{"formula": "Al diffusion along the coincidence interface of Cu(111) with β-Si3N4(0001)", "case": "near-coincidence 9:1 cell, rotated through 0°, Si3N4 layer under -0.3% and -0.3% in-plane strain", "xc": "RPBE", "remark": "the same calculation in r2SCAN missed its lab check; an idealized interface", "Al_Cu–V_Cu pair migration barrier along [-101] [eV]": 1.27, "Al_Cu–V_Cu pair migration barrier along [1-21] [eV]": 1.27, "Em(Al_i) along [-101], interstitial or interstitialcy [eV]": 1.77, "Em(Al_i) along [1-21], interstitial or interstitialcy [eV]": 1.77}
{"formula": "aluminum grain-boundary diffusion along the CSL Σ5 (210)[001] symmetric tilt boundary in face-centred cubic copper", "xc": "DFT (PBEsol)", "remark": "the same calculation in r2SCAN missed its lab check", "Al_Cu–V_Cu pair migration barrier along [001] [eV]": 0.57, "Al_Cu–V_Cu pair migration barrier along [1-20] [eV]": 0.57, "Em(Al_i) along [001], interstitial or interstitialcy [eV]": 0.76, "Em(Al_i) along [1-20], interstitial or interstitialcy [eV]": 0.99}